DFT results

With r2SCAN+rVV10 with HSE06 band edges, we obtain for CdF2(111) (fluorite type) covered by Ni(001) a barrier height ΦBn of 0.505 eV.
Calculations on Pm-3n Cr3Si(110) on Im-3 CoSb3(110) with r2SCAN+rVV10 with HSE06 band edges (remark: this method failed a lab check: a barrier's change between two metals on one substrate) yield a barrier height ΦBn of 0.655 eV and a barrier height ΦBp of 0.139 eV.
With r2SCAN+rVV10 with HSE06 band edges, we obtain for the Fm-3m Cu(100)/R-3 ZnTiO3(10-14) contact, lattice match 2 (remark: this method failed a lab check: a barrier's change between two metals on one substrate) a barrier height ΦBn of 1.49 eV and a barrier height ΦBp of 3.27 eV.
With r2SCAN+rVV10 with HSE06 band edges, we obtain for the 1L-ZrSe3/Au(100) interface (remark: the sheet didn't stay whole; this method failed a lab check: a barrier's change between two contacts, against spectra) a barrier height ΦBn of 0.509 eV and a barrier height ΦBp of 0.714 eV.